First-principles data

As measured, Hf0.5Ti0.5O2 (orthorhombic, Pbcn) has a refractive index of 2.2 (film, at 550 nm, annealed, XPS Hf:Ti 0.38:0.62).
Q: What does r2SCAN shifted to the HSE06 gap give for ordered Hf0.5Ti0.5O2 (P-1)?
A: The long-wavelength refractive index is 2.20, the clamped-ion dielectric permittivity ε(∞) is 4.83, the real part of the complex refractive index at 589 nm is 2.25, the static electronic birefringence is 0.112, the double refraction for 589 nm light is 0.123 and the Abbe value is 31.

Task: estimate the HSE06 result for C8H7O2RbTe (P2_1/c).
Answer: calculated direct band gap 2.74 eV, calculated band gap including spin-orbit coupling 2.57 eV and calculated smallest direct gap including spin–orbit coupling (SOC) 2.70 eV

Task: estimate the r2SCAN+rVV10 result for C12H9BrO (Cc).
Answer: average QTAIM charge of C 0.05 e, average QTAIM charge of H 0.07 e, average QTAIM charge of O -1.20 e and average QTAIM charge of Br -0.10 e

Q: What does r2SCAN give for MgCo2P (Pnma)?
A: The absolute value of the nuclear quadrupole coupling constant of cobalt is 61.8 MHz, the highest Co NQR frequency is 13.0 MHz, the electric field gradient Vzz at P is -1.61 ×10²¹ V/m² and the (Vxx − Vyy)/Vzz at the P site is 0.94.

Task: estimate the r2SCAN result for RbBa2TeO6 (P2_1/c).
Answer: net spin moment with SOC 1.00 μB per formula unit

Task: estimate the r2SCAN result for Mg2NiGe2 (C2/m).
Answer: reflection dip wavelength λ_dip 610 nm and minimum reflectance of the dip 46 %

Task: estimate the HSE06 result for Zn3PI3 (Pm).
Answer: calculated VBM–CBM gap 3.07 eV

Q: What does r2SCAN give for the 193Ir Mössbauer spectrum of BaIr2SnSb (P21/m)?
A: The average Mössbauer isomer shift (IS) referenced to iridium metal is -0.20 mm/s.

Task: estimate the r2SCAN result for La6PdCu (I4/mmm).
Answer: bulk modulus 37 GPa

Task: estimate the r2SCAN result for KEuIrH6 (F-43m).
Answer: absolute value of the spin moment μS at the Eu site (SOC included) 6.80 Bohr magnetons and net spin moment with SOC 6.98 μB per formula unit

Q: What does r2SCAN give for LiEuO2 (Pnma)?
A: The E_hull is 15 meV/atom, the cohesion energy is 5.05 eV atom⁻¹ and the mass density is 6.04 g cm⁻³.

Q: What does r2SCAN+U give for PbMnO(BO3) (Pnma)?
A: The absolute value of the spin moment μS at the Mn site (SOC included) is 3.33 Bohr magnetons and the net spin moment with SOC is 4.00 μB per formula unit.

Task: estimate the HSE06 result for CsSrInBr6 (P312).
Answer: calculated VBM–CBM gap 4.09 eV

Task: estimate the r2SCAN+U result for ZnCoGe2O6 (P-1).
Answer: single-crystal elastic constant C45 1.6 GPa, single-crystal elastic constant C46 3.3 GPa and single-crystal elastic constant C56 -9.7 GPa

Q: What does r2SCAN+rVV10 give for LaZnInTe3 (P2_1/m)?
A: The average QTAIM charge of La is 1.70 e, the average QTAIM charge of Zn is 0.54 e, the average QTAIM charge of In is 0.58 e and the average QTAIM charge of Te is -0.94 e.

Task: estimate the r2SCAN+rVV10 result for SnSe (I4mm).
Answer: number of electrons in occupied 5s states per Sn atom 1.9, occupied Sn 5s band center relative to the valence band maximum -6.31 eV, number of electrons in occupied 5p states per Sn atom 1.8, number of electrons in occupied 4p states per Se atom 4.5 and occupied Se 4p band center relative to the valence band maximum -3.57 eV